Simulation summary

wurtzite gallium nitride in #186, Sn-Ca pair (Sn$_{Ga}$–Ca$_{Ga}$), charge +1, spin 1/2, about C1 symmetry, nucleus: Sn with 4 N at 2.00 to 2.05 Å, part of the defect, 4.9 Å from the atom with the most spin; PBEsol on HSE06 geometries (remark: rough, as it's sensitive to the k-mesh; the isotropic part lacks core polarization); isotropic ¹¹⁹Sn hyperfine coupling a: 5.14 MHz; axial ¹¹⁹Sn hyperfine coupling b (A∥ = a + 2b): -0.09 MHz